Simulation summary

When spinel CdCr2S4 (ferromagnetic) is calculated with DFT (PBE), the formation energy per atom is -0.7 eV atom⁻¹.
When rhombohedral Cs2In2Br3F3 (R3m, No. 160) ((0001) biaxial strain, ε = +1.2%) is calculated with DFT (LDA), the electron effective mass m* is 0.63 m_0.
We ran PBE+U on trigonal Eu2Cu12P7 (P-3, No. 147) and found that its maximum local spin moment is 6.670 μ_B.
We ran DFT (PBE) on monoclinic Fe2PtPdNi8 (P2/m, No. 10) and found that its min. Ni–1NN distance is 2.477 angstrom and its longest Ni bond length in the first coordination shell is 2.674 angstrom.